Calculated properties

compound	symmetry	case	method	result
SnSiO4	Cmmm	-4.5% biaxial strain in the (100) plane	PBE+D3	calculated direct band gap 2.856 eV
Pb6S3Se2Te	P2/m, no. 10	uniaxial strain ε = -2% along [100]	PET-OMat-S (machine-learned potential)	average volume per atom 29.3 Å3/atom
InAuS	Cmme	-	PBE	calculated density 6.063 g/cm^3; mean NN distance 2.505 Å; unit-cell parameter b 10.43 Å
In4TeSeS2	Pm	-1.5% biaxial strain in the (001) plane	PBEsol	average volume per atom 25.4 Å3/atom